DFT results

tetragonal Bi2Zn2Ba [I4/mmm], P incorporated on the Bi sublattice, 10% P
functional: DFT-PBEsol
density of states N(E) averaged over approximately EF ± 0.4 eV: 0.264 states/eV per atom

Ta2Nb2MoSe10 [R3m], neutral Se vacancy (site 8 of 10), 45-atom cell
functional: HISS
density of states N(E) averaged over approximately EF ± 0.4 eV: 0.418 states/eV per atom

Mg4Zn3 [P6/mmm], neutral Zn vacancy, 42-atom cell
functional: DFT-PBEsol
density of states N(E) averaged over approximately EF ± 0.4 eV: 0.338 states/eV per atom

H6Cu3NiO6Cl2 [R-3m], neutral Ni interstitial, 36-atom cell
functional: DFT-PBEsol
density of states N(E) averaged over approximately EF ± 0.4 eV: 0.228 states/eV per atom
spin polarization near the Fermi level: -19.32 %
largest on-site spin moment: 1.572 Bohr magnetons